Calculated properties

| Compound | Symmetry | System | Theory | Calculated largest eigenvalue gap in the neighborhood of the Fermi level [eV] | Calculated occupied-unoccupied gap [eV] |
|---|---|---|---|---|---|
| AgCu$_{2}$PS$_{4}$ | Pmn2$_{1}$, #31 | C atom occupying a P lattice site, 25% C-doped | optB86b-vdW | 1.268 | 0.000 |